DFT results

Calculations on splitting of Ir(CO)4* into co-products Ir(CO)3* and CO* on the (111) face of iridium with harmonic transition-state theory on r2SCAN+rVV10//rev-vdW-DF2 (remark: the same calculation in rev-vdW-DF2 missed its lab check on barriers; a ligand is bound by another atom than usual) yield a log10 of the rate constant of the forward reaction in s⁻¹ at 200 °C of 12.1, a log10 of the rate constant of the forward reaction in s⁻¹ at 300 °C of 12.3 and a log10 of the rate constant of the forward reaction in s⁻¹ at 400 °C of 12.4.
Calculations on the nitrogen recoil atom in aluminium nitride (AlN) in P63mc, No. 186 (wurtzite structure, bonded to 4 Al, 192-atom cell at 0 K, kicked along [-1 0.57 0.43 0.55], 33° from pointing at a bonded neighbour, on a line that passes 1.0 Å from the Al atom 1.6 Å ahead, one trajectory after a recoil of 20.6 eV) with r2SCAN molecular dynamics yield a PKA kinetic energy at t = 2.71 fs of 17.97 eV, a PKA kinetic energy at t = 3.42 fs of 16.34 eV, a PKA kinetic energy at t = 5.84 fs of 10.29 eV, a PKA kinetic energy at t = 7.79 fs of 8.55 eV, a PKA kinetic energy at t = 12.09 fs of 6.16 eV and a PKA kinetic energy at t = 17.88 fs of 2.64 eV.
Calculations on a rutile TiO2 supercell (8 formula units) containing 1 oxygen vacancy and 2 Sc substituting for Ti (lowest arrangement found, (101) film clamped to the lattice of IrO2, space group P1) with DD-PBE0 on r2SCAN+rVV10 geometries (remark: not checked against measurements) yield a calculated energy band gap of 3.9 eV.
Calculations on O at the coincidence interface of Ru(0001) with Ta-terminated WC-type TaN(0001) (one solute atom per 1.01 nm², matched at 16:13 surface cells, rotated by 13.9°, TaN strained by 2.2% and 2.2%) with PBEsol (remark: not checked against measurements; an idealized interface, with no sites tried inside the TaN) yield a segregation energy from interstitial solution in bulk ruthenium to the energetically most favourable site (negative if bound) of -3.81 eV.